Relaxed structures from a DFT study of Co on Al's site at the threading screw (c-type) dislocation in AlN (P63mc)

They can include metastable forms and reference structures, such as a clean host or a free molecule. Learned potentials proposed many of the starting structures, and made any amorphous part.

The defect in the dipole's cell (Al335CoN336, net moment 2 μB), relaxed in r2SCAN:
672
Lattice="17.0646 -18.8737 2.4891 20.2065 18.8737 -2.4891 0 0 9.9566" pbc="T T T"
N 26.642 11.682 -1.418
N 17.372 11.681 -1.33
N 15.826 14.352 -1.319
N 20.456 11.695 -1.205
N 23.551 11.693 -1.235
N 18.902 14.41 -1.101
N 22.002 14.405 -1.05
Al 14.232 9.887 -1.02
Al 26.671 9.88 -0.873
Al 15.804 7.222 -0.822
Al 17.35 9.889 -0.765
Al 15.791 12.554 -0.827
N 20.444 17.112 -0.799
Al 25.121 7.186 -0.745
Al 20.453 9.889 -0.653
Al 23.562 9.887 -0.69
Al 25.117 12.579 -0.676
Al 17.352 4.504 -0.554
Al 18.903 7.192 -0.646
Al 22.011 7.19 -0.62
Al 18.895 12.589 -0.624
Al 22.005 12.585 -0.575
Al 20.459 4.497 -0.464
Al 23.578 4.492 -0.518
Al 17.329 15.281 -0.517
Al 20.447 15.28 -0.392
Al 18.91 1.809 -0.228
Al 22.026 1.807 -0.218
N 4.91 4.508 -0.109
N 31.166 1.856 -0.014
Al 23.536 -0.88 0.12
Al 1.793 0.887 0.086
Al 4.892 0.885 0.088
Al 35.946 0.885 0.131
N 7.978 4.614 0.096
Al 14.124 -0.921 0.201
Al 7.936 0.93 0.249
N 9.332 2.074 0.171
N 32.825 4.515 0.207
Al 26.578 -0.885 0.298
Al 32.745 0.923 0.253
N 9.597 7.205 0.403
Al 15.772 -3.578 0.496
Al 25.094 -3.588 0.536
Al 6.45 3.597 0.48
N 11.155 9.888 0.547
N 11.068 -4.499 0.601
N 11.159 4.502 0.589
N 29.798 -4.52 0.675
Al 11.063 1.5 0.672
N 29.707 4.498 0.678
Al 12.668 -3.526 0.825
Co 29.699 -1.451 0.767
Al 7.977 6.349 0.808
N 12.71 7.202 0.762
Al 26.61 -6.335 0.898
Al 31.306 3.527 0.895
Al 9.446 3.771 0.882
N 28.188 7.191 0.88
N 14.26 9.897 0.881
Al 28.115 -3.739 0.96
N 12.874 1.96 1.04
N 26.633 9.877 1.026
N 7.976 -4.485 1.056
N 26.633 4.473 1.127
N 14.284 4.553 1.098
N 15.819 7.21 1.079
N 17.362 9.903 1.134
N 15.805 12.605 1.069
Al 11.132 -6.283 1.179
N 31.524 -1.901 1.152
N 9.559 -1.736 1.221
Al 11.118 6.303 1.168
N 25.089 7.182 1.152
N 20.451 9.896 1.247
N 23.544 9.894 1.21
N 25.089 12.596 1.227
Al 9.573 -8.989 1.319
Al 29.741 -6.305 1.275
N 4.898 -4.475 1.345
N 28.215 1.709 1.3
N 17.35 4.473 1.346
Al 29.779 6.279 1.278
N 18.904 7.184 1.255
N 21.999 7.183 1.282
Al 12.673 8.996 1.32
N 18.903 12.611 1.276
N 21.996 12.603 1.325
N 20.448 4.473 1.438
N 23.55 4.473 1.385
N 17.343 15.319 1.374
Al 9.564 -3.618 1.511
N 6.425 -1.774 1.527
Al 28.222 8.98 1.466
Al 14.223 11.687 1.475
N 20.444 15.306 1.506
Al 8.015 -6.3 1.551
Al 31.3 -3.656 1.64
N 34.399 -1.736 1.627
N 15.774 1.749 1.581
N 25.082 1.767 1.573
Al 28.22 3.597 1.583
Al 12.706 3.68 1.559
Al 14.238 6.344 1.576
Al 26.668 6.288 1.638
Al 15.788 9.006 1.623
N 3.344 -1.768 1.667
N 18.887 1.768 1.673
N 21.995 1.769 1.684
Al 25.107 8.98 1.718
Al 17.336 11.693 1.747
Al 26.651 11.651 1.665
Al 15.757 14.392 1.736
Al 17.337 6.297 1.815
Al 18.894 8.991 1.8
Al 22.002 8.989 1.835
Al 23.553 11.683 1.842
Al 6.465 -3.609 1.915
Al 15.776 3.607 1.916
Al 20.448 6.293 1.914
Al 23.558 6.291 1.863
Al 20.444 11.689 1.87
N 17.309 -0.929 1.994
N 20.434 -0.923 1.987
N 23.546 -0.93 2.026
N 1.789 0.928 1.987
N 4.895 0.932 1.994
N 35.937 0.938 2.027
Al 25.116 3.604 1.966
Al 18.876 14.388 1.974
Al 21.996 14.38 2.026
Al 3.353 -3.599 2.074
N 14.1 -0.975 2.121
N 7.941 0.942 2.114
Al 18.889 3.601 2.077
Al 22.001 3.6 2.093
Al 7.878 -0.885 2.223
N 26.613 -0.943 2.175
Al 10.669 -0.717 2.202
Al 29.376 0.623 2.178
Al 14.141 0.947 2.188
N 32.734 0.997 2.174
N 18.863 -14.375 2.329
N 18.876 -3.609 2.263
N 21.992 -3.61 2.284
Al 4.888 -0.909 2.335
Al 32.8 -0.906 2.274
Al 17.322 0.911 2.338
Al 26.545 0.889 2.28
Al 20.43 17.072 2.273
N 15.739 -14.372 2.42
N 20.432 -6.293 2.443
N 15.756 -3.616 2.391
N 25.104 -3.619 2.44
Al 1.793 -0.906 2.373
Al 35.951 -0.903 2.374
Al 20.438 0.911 2.373
Al 23.538 0.911 2.367
N 10.971 0.999 2.432
N 6.469 3.623 2.386
N 17.312 -11.686 2.512
N 20.424 -11.678 2.484
N 18.873 -8.987 2.52
N 17.32 -6.297 2.493
N 23.547 -6.3 2.542
N 23.521 -11.646 2.606
N 15.766 -8.999 2.632
N 21.981 -8.976 2.556
N 29.714 -1.111 2.601
N 14.198 -11.673 2.69
N 25.099 -8.996 2.738
N 14.209 -6.336 2.692
N 12.639 -3.679 2.73
Al 15.746 -1.766 2.73
Al 18.876 -1.779 2.668
Al 21.988 -1.78 2.688
Al 3.346 1.784 2.672
N 9.551 3.698 2.741
N 8.023 6.327 2.708
N 26.646 -6.33 2.797
N 28.18 -3.715 2.821
Al 25.08 -1.782 2.818
Al 6.43 1.787 2.773
Al 34.382 1.781 2.779
N 31.277 3.679 2.801
Al 17.311 -15.293 2.871
Al 20.416 -15.294 2.853
N 12.641 -8.989 2.885
Al 20.433 -4.475 2.918
Al 14.203 -15.293 3.036
Al 18.873 -12.596 3.031
N 11.074 -11.676 2.994
Al 17.331 -4.477 2.969
Al 23.535 -4.481 3.007
Al 9.49 1.852 3.046
Al 4.904 4.487 2.966
Al 15.77 -12.594 3.132
Al 21.968 -12.586 3.08
Al 17.332 -9.897 3.144
Al 20.426 -9.886 3.109
Al 18.883 -7.182 3.073
Al 21.977 -7.175 3.102
N 11.084 -6.299 3.08
Al 28.137 -1.884 3.124
N 11.159 6.279 3.069
Al 23.513 -9.87 3.226
N 9.533 -8.988 3.217
Al 15.791 -7.202 3.194
N 29.778 -6.289 3.176
Al 14.244 -4.536 3.177
Al 7.975 4.524 3.227
Al 32.884 4.534 3.248
N 29.735 6.304 3.179
N 12.71 8.974 3.22
Al 14.229 -9.888 3.324
Al 25.069 -7.2 3.284
Al 26.6 -4.528 3.297
Al 12.728 -1.956 3.316
Al 12.668 -12.583 3.376
N 9.421 -3.723 3.381
Al 31.353 1.95 3.37
N 28.191 8.991 3.367
N 14.264 11.677 3.373
Al 26.632 -9.879 3.477
Al 12.679 -7.199 3.477
N 7.955 -6.329 3.452
N 31.293 -3.538 3.534
N 12.674 3.526 3.457
N 28.087 3.706 3.452
N 14.252 6.274 3.471
N 26.614 6.321 3.54
Al 9.565 7.193 3.474
N 15.81 8.979 3.521
Al 11.122 -9.894 3.622
Al 28.184 -7.192 3.59
N 25.083 8.992 3.619
Al 11.124 9.889 3.627
N 17.363 11.686 3.644
N 26.634 11.671 3.566
N 15.825 14.391 3.622
Al 11.101 -4.51 3.666
Al 11.075 4.498 3.686
Al 29.749 4.517 3.747
N 17.351 6.27 3.713
N 18.906 8.979 3.7
N 21.997 8.985 3.736
N 23.547 11.699 3.743
Al 9.566 -7.207 3.837
Al 29.703 -4.508 3.776
N 6.424 -3.576 3.825
N 10.962 -1.374 3.798
N 29.613 1.279 3.816
N 15.791 3.564 3.807
N 20.447 6.275 3.814
N 23.538 6.278 3.765
N 20.453 11.694 3.772
N 25.078 3.575 3.875
Al 12.664 7.192 3.851
N 18.904 14.402 3.876
N 22.004 14.406 3.928
N 3.334 -3.571 3.974
N 18.891 3.574 3.976
N 21.988 3.573 3.992
Al 28.217 7.203 3.95
Al 14.227 9.886 3.959
N 7.899 -0.868 4.07
N 14.133 0.868 4.104
N 26.544 0.865 4.127
Al 26.662 9.877 4.109
Al 15.786 12.579 4.132
Al 7.964 -4.593 4.171
Al 9.285 -2.054 4.205
N 4.874 -0.876 4.234
N 32.76 -0.852 4.17
N 17.316 0.878 4.231
Al 27.956 2.022 4.238
Al 14.202 4.489 4.152
Al 26.623 4.578 4.242
Al 15.779 7.193 4.155
Al 25.097 7.213 4.235
Al 17.339 9.886 4.209
N 20.459 17.108 4.174
Al 31.063 -1.752 4.263
N 1.783 -0.877 4.272
N 35.937 -0.871 4.267
N 20.433 0.882 4.272
N 23.524 0.879 4.266
Al 12.472 1.77 4.263
Al 18.888 7.19 4.33
Al 20.446 9.889 4.324
Al 23.553 9.895 4.289
Al 25.115 12.583 4.303
Al 4.896 -4.502 4.423
Al 17.319 4.495 4.421
Al 21.998 7.194 4.36
Al 18.894 12.583 4.353
Al 22.003 12.587 4.404
Al 20.439 4.498 4.514
Al 23.546 4.501 4.463
Al 17.338 15.269 4.46
N 15.812 -1.822 4.626
N 18.901 -1.808 4.568
N 22.015 -1.808 4.589
N 3.373 1.81 4.573
Al 15.715 1.804 4.601
Al 20.451 15.277 4.584
Al 6.426 -1.808 4.663
N 25.149 -1.81 4.718
Al 34.338 -1.795 4.657
N 6.512 1.809 4.675
Al 18.869 1.808 4.743
Al 25.075 1.81 4.709
N 34.437 1.831 4.674
N 17.307 -15.258 4.771
N 20.422 -15.26 4.754
N 20.449 -4.495 4.819
Al 3.338 -1.806 4.751
Al 21.984 1.809 4.767
N 14.189 -15.248 4.931
N 18.875 -12.576 4.931
N 17.337 -4.504 4.869
N 23.571 -4.499 4.911
N 9.694 1.857 4.903
N 4.935 4.499 4.869
N 15.759 -12.571 5.031
N 21.984 -12.569 4.981
N 17.33 -9.894 5.044
N 20.436 -9.881 5.01
N 18.888 -7.192 4.973
N 21.999 -7.185 5.004
N 28.317 -1.86 4.984
N 23.543 -9.874 5.125
N 15.79 -7.224 5.093
N 14.27 -4.611 5.073
N 12.915 -2.07 5.149
Al 17.355 -0.881 5.066
Al 20.452 -0.882 5.064
Al 23.566 -0.879 5.107
Al 1.813 0.887 5.064
Al 4.929 0.882 5.077
Al 35.985 0.889 5.098
N 8.056 4.515 5.118
N 32.902 4.614 5.145
Al 17.302 -17.088 5.175
N 14.21 -9.875 5.223
N 25.111 -7.203 5.182
N 26.684 -4.521 5.189
Al 14.311 -0.926 5.227
Al 26.748 -0.916 5.228
Al 8.124 0.924 5.179
N 31.533 2.071 5.204
N 12.648 -12.537 5.267
Al 18.895 -3.576 5.342
Al 32.94 0.928 5.28
Al 18.87 -14.393 5.407
N 26.668 -9.888 5.377
N 12.65 -7.202 5.379
Al 22 -3.577 5.362
N 9.611 7.194 5.372
Al 15.767 -14.391 5.498
N 11.091 -9.884 5.522
N 28.234 -7.203 5.489
Al 20.438 -6.274 5.521
Al 15.797 -3.594 5.458
Al 25.105 -3.579 5.528
Al 6.475 3.58 5.474
N 11.158 9.883 5.526
Al 17.331 -11.695 5.59
Al 20.425 -11.686 5.562
Al 18.884 -8.984 5.598
Al 21.978 -8.974 5.636
Al 17.343 -6.284 5.568
Al 23.541 -6.277 5.624
N 11.089 -4.499 5.566
Al 11.184 -1.497 5.65
N 11.18 4.5 5.58
N 29.732 4.514 5.646
Al 23.513 -11.67 5.693
Al 15.796 -9.001 5.712
N 9.537 -7.197 5.737
N 29.802 -4.506 5.669
Al 29.831 1.447 5.693
N 12.707 7.19 5.748
Al 14.233 -11.673 5.763
Al 25.081 -8.987 5.818
Al 14.27 -6.346 5.784
Al 9.579 3.528 5.803
Al 8.018 6.294 5.779
Al 26.64 -6.295 5.871
Al 12.801 -3.768 5.859
Al 28.201 -3.535 5.878
Al 31.434 3.764 5.929
N 28.188 7.21 5.852
N 14.262 9.884 5.858
Al 12.679 -8.992 5.963
N 9.373 -1.957 6.018
N 14.272 4.486 6.035
N 26.644 9.901 6.009
N 15.838 12.556 6.034
Al 11.123 -11.677 6.078
Al 11.13 -6.299 6.144
N 7.964 -4.549 6.076
N 28.038 1.949 6.056
N 26.62 4.545 6.146
N 15.813 7.189 6.051
N 25.084 7.207 6.136
N 17.368 9.881 6.109
N 31.305 -1.736 6.24
N 12.689 1.739 6.2
Al 11.115 6.284 6.158
Al 29.779 6.305 6.249
N 18.906 7.179 6.231
N 20.455 9.894 6.226
N 23.545 9.904 6.19
N 25.102 12.608 6.202
Al 9.573 -8.99 6.294
Al 29.736 -6.285 6.265
N 4.897 -4.468 6.324
N 17.35 4.477 6.324
N 22 7.185 6.261
Al 12.676 8.986 6.298
N 18.914 12.6 6.255
N 22.005 12.605 6.304
N 20.452 4.473 6.416
N 23.55 4.473 6.363
Al 28.228 8.997 6.445
Al 14.236 11.673 6.444
N 17.375 15.304 6.369
Al 9.542 -3.677 6.537
N 15.823 1.776 6.505
Al 12.684 3.62 6.49
Al 14.233 6.3 6.53
N 20.464 15.306 6.483
Al 8.009 -6.339 6.553
Al 31.302 -3.607 6.558
N 34.439 -1.771 6.559
N 6.473 -1.745 6.559
N 18.904 1.771 6.645
N 25.125 1.751 6.606
Al 28.201 3.665 6.597
Al 26.663 6.335 6.64
Al 15.788 8.989 6.595
Al 26.675 11.687 6.643
N 3.361 -1.764 6.652
N 22.01 1.768 6.668
Al 25.111 9.001 6.701
Al 17.356 11.663 6.725
Al 15.83 14.302 6.733
Al 17.339 6.296 6.792
Al 23.561 6.294 6.841
Al 18.9 8.982 6.778
Al 22.007 8.99 6.814
Al 20.455 11.685 6.85
Al 23.564 11.691 6.82
Al 6.471 -3.603 6.894
Al 15.783 3.611 6.894
Al 25.123 3.607 6.947
Al 20.451 6.291 6.892
N 17.352 -0.929 6.972
N 20.457 -0.923 6.965
N 23.576 -0.928 7.003
N 1.815 0.928 6.965
N 4.939 0.933 6.973
N 35.982 0.935 7.003
Al 18.906 14.377 6.955
Al 22.014 14.382 7.004
N 17.322 -17.059 7.074
Al 3.358 -3.596 7.056
N 26.768 -0.967 7.147
N 14.306 -0.939 7.092
N 32.937 0.94 7.144
N 8.148 0.978 7.099
Al 18.895 3.602 7.052
Al 22.008 3.6 7.074
N 18.892 -3.61 7.243
Al 8.107 -0.943 7.167
Al 32.969 -0.892 7.249
Al 30.164 -0.764 7.221
Al 11.579 0.72 7.181
Al 14.369 0.887 7.202
Al 26.759 0.952 7.218
N 18.878 -14.374 7.308
N 22.005 -3.611 7.262
Al 4.925 -0.907 7.317
Al 35.981 -0.906 7.344
Al 17.36 0.913 7.313
Al 23.573 0.912 7.348
Al 20.466 17.071 7.256
N 15.764 -14.362 7.398
N 20.44 -6.295 7.422
N 15.779 -3.619 7.364
N 25.122 -3.614 7.425
N 11.277 -0.996 7.41
Al 1.809 -0.906 7.352
Al 20.456 0.911 7.351
N 6.491 3.619 7.37
N 17.324 -11.681 7.491
N 20.436 -11.682 7.464
N 18.881 -8.988 7.499
N 21.991 -8.985 7.536
N 17.33 -6.299 7.469
N 23.555 -6.298 7.523
N 29.914 0.959 7.469
N 23.546 -11.676 7.59
N 15.776 -8.988 7.611
Al 3.372 1.783 7.647
N 14.222 -11.642 7.663
N 25.105 -9.002 7.715
N 14.226 -6.322 7.685
N 12.696 -3.694 7.719
Al 18.902 -1.779 7.651
Al 22.009 -1.78 7.664
Al 6.501 1.769 7.709
N 9.608 3.681 7.709
N 8.036 6.337 7.671
Al 20.433 -15.295 7.831
N 26.661 -6.337 7.763
N 28.227 -3.679 7.783
Al 15.818 -1.783 7.752
Al 25.13 -1.763 7.755
Al 34.448 1.786 7.795
N 31.336 3.684 7.787
Al 17.328 -15.291 7.85
N 12.647 -8.978 7.863
Al 17.345 -4.482 7.944
Al 20.444 -4.477 7.896
Al 4.915 4.479 7.948
Al 14.229 -15.274 8
Al 18.882 -12.595 8.01
N 11.088 -11.659 7.981
N 11.089 -6.274 8.046
Al 23.547 -4.477 7.99
Al 12.757 -1.849 8.024
Al 15.782 -12.584 8.107
Al 21.98 -12.595 8.061
Al 17.339 -9.893 8.124
Al 20.433 -9.889 8.088
Al 18.89 -7.184 8.051
Al 21.985 -7.179 8.081
Al 31.386 1.834 8.079
N 11.163 6.3 8.06
N 29.74 6.277 8.149
Al 23.526 -9.888 8.202
N 9.538 -8.967 8.196
Al 15.803 -7.196 8.181
N 29.783 -6.298 8.164
Al 14.273 -4.52 8.205
Al 26.629 -4.536 8.234
Al 8.002 4.537 8.156
N 12.714 8.984 8.198
Al 14.24 -9.869 8.304
Al 25.079 -7.202 8.256
Al 28.101 -1.95 8.339
Al 9.52 1.958 8.295
Al 32.91 4.517 8.271
N 28.196 8.979 8.345
N 14.271 11.672 8.345
Al 12.707 -12.528 8.362
N 7.995 -6.27 8.448
N 31.436 -3.689 8.441
N 9.574 -3.522 8.435
N 12.826 3.725 8.36
N 14.293 6.329 8.432
Al 26.636 -9.89 8.453
Al 12.683 -7.187 8.451
N 28.228 3.504 8.499
N 26.653 6.268 8.535
Al 9.566 7.197 8.457
N 15.823 8.995 8.496
Al 11.125 -9.877 8.603
Al 28.189 -7.196 8.572
Al 11.147 4.511 8.646
N 25.096 8.979 8.599
Al 11.122 9.883 8.605
Al 11.173 -4.493 8.664
Al 29.77 -4.504 8.734
Al 29.816 4.488 8.741
N 17.366 6.279 8.695
N 23.552 6.27 8.74
N 18.914 8.979 8.68
N 22.004 8.982 8.714
Al 9.584 -7.186 8.828
N 6.456 -3.56 8.785
N 29.864 -1.382 8.847
N 11.285 1.376 8.777
N 15.824 3.578 8.804
N 25.11 3.564 8.838
N 20.459 6.274 8.793
Al 12.681 7.205 8.817
Al 28.234 7.187 8.939
N 3.356 -3.569 8.954
N 14.349 0.87 9.049
N 18.914 3.574 8.952
N 22.011 3.573 8.973
Al 8.045 -4.485 9.13
N 8.114 -0.864 9.082
N 32.948 -0.866 9.105
N 26.767 0.87 9.136
Al 9.775 -1.766 9.241
N 4.931 -0.874 9.21
N 35.988 -0.872 9.243
N 17.374 0.879 9.213
N 23.584 0.878 9.241
Al 12.963 2.055 9.184
Al 26.703 4.476 9.199
Al 14.284 4.595 9.151
Al 31.546 -2.017 9.281
N 1.812 -0.877 9.251
N 20.466 0.881 9.25
Al 28.446 1.743 9.315
Al 4.928 -4.49 9.399
N 3.345 1.812 9.546
Al 6.532 -1.8 9.579
N 18.876 -1.806 9.551
N 21.994 -1.808 9.564
N 6.435 1.826 9.605
Al 15.822 1.81 9.642
Al 25.181 1.805 9.624
N 20.435 -15.26 9.731
Al 3.376 -1.803 9.721
N 15.736 -1.807 9.653
N 25.091 -1.814 9.654
Al 34.436 -1.801 9.683
N 34.357 1.81 9.698
N 17.321 -15.258 9.751
N 17.313 -4.496 9.848
N 20.437 -4.494 9.797
N 14.21 -15.251 9.905
N 18.877 -12.574 9.91
N 23.555 -4.502 9.89
N 12.554 -1.855 9.881
N 15.763 -12.567 10.008
N 21.988 -12.575 9.961
N 17.323 -9.884 10.024
N 20.433 -9.882 9.988
N 18.877 -7.188 9.953
N 21.99 -7.186 9.98
Al 20.436 -0.882 10.042
N 23.538 -9.88 10.099
N 15.766 -7.195 10.078
N 26.633 -4.596 10.132
N 14.192 -4.513 10.095
Al 17.319 -0.879 10.056
Al 17.327 -17.089 10.156
N 14.207 -9.872 10.204
N 25.093 -7.223 10.155
N 27.964 -2.045 10.181
N 12.662 -12.549 10.261
N 12.636 -7.194 10.349
Al 18.881 -3.575 10.32
Al 21.988 -3.577 10.34
Al 18.878 -14.392 10.385
N 26.665 -9.889 10.355
Al 15.777 -14.386 10.473
Al 20.427 -11.687 10.54
N 11.09 -9.886 10.501
N 28.224 -7.21 10.474
Al 20.431 -6.273 10.499
Al 17.331 -11.689 10.568
Al 18.881 -8.981 10.576
Al 21.975 -8.975 10.612
Al 17.332 -6.276 10.551
Al 23.532 -6.282 10.598
Al 14.238 -11.671 10.749
Al 23.517 -11.673 10.663
Al 15.786 -8.984 10.691
N 9.54 -7.191 10.725
Al 25.073 -8.998 10.794
Al 14.229 -6.292 10.757
Al 12.676 -8.984 10.941
Al 11.125 -11.684 11.052
N 17.293 -17.062 12.058
